Computed values

Task: estimate the r2SCAN result for ZrMn<sub>4</sub>B<sub>2</sub> (Cmmm).
Answer: volume 11.6 Å³ per atom

Task: estimate the r2SCAN result for SrZn2Sn2 (P21/m).
Answer: volume 24.3 Å³ per atom

Q: What does r²SCAN+rVV10 give for Tl2AcSbTe4 (P2/m)?
A: The volume is 36.8 Å³ per atom.

Q: What does r²SCAN+rVV10 give for Ag<sub>3</sub>Bi<sub>3</sub>InSe<sub>8</sub> (R-3m)?
A: The volume is 25.0 Å³ per atom.